DFT results

In8La3Pb [Pmmm], point defect Cd(In) (site 3 of 5), 6.25% Cd by r2SCAN -> cell length a 4.771 Å, cell length b 4.829 Å, unit-cell parameter c 14.26 Å, doped-site bond distance d_avg, averaged over the 12 nearest neighbours 3.360 Å, ΔV_atom/V_atom -0.253 %
CrNNb(100) surface [P4/nmm], 4.5 Å film by PBEsol (remark: doubtful) -> workfunction 4.11 eV
FeNiPtTa [P4mm], point defect Pd(Pt), 12.5% Pd by PBEsol -> electronic density of states near the Fermi level (within about 0.4 eV) 0.939 states/eV per atom, spin polarization near the Fermi level -39.50 %, M_tot per cell 27.87 μB, maximum atom-resolved spin moment 2.930 μB
ordered Ge0.25Si0.75O2 [C2], point defect N(O) (site 2 of 4), 12.5% N by revPBE -> M_tot per cell 1 μB, maximum atom-resolved spin moment 0.556 μB
AsCaFe2P [I4mm], point defect Va(P)^{0}, 25-atom cell, from the pure elements by PBE (remark: doubtful) -> energy of formation 3.93 eV
Al2As3In [P3m1], point defect Va(Al)^{0} (site 2 of 2), 24-atom cell by PBE0 (remark: doubtful) -> M_tot per cell 0.500 μB, maximum atom-resolved spin moment 0.058 μB
wurtzite mercury sulfide by PET-OMat-S (machine-learned potential) -> E_f -0.12 eV/atom [measured: HgS (α (cinnabar), P3121): formation enthalpy -58.2 kJ/mol, or -0.302 eV/atom (298 K)]
CoPt, (001) slab, about 9 Å thick ({10-10} on the underlying hexagonal axes) by PW91 -> net magnetization 1.20 Bohr magnetons per atom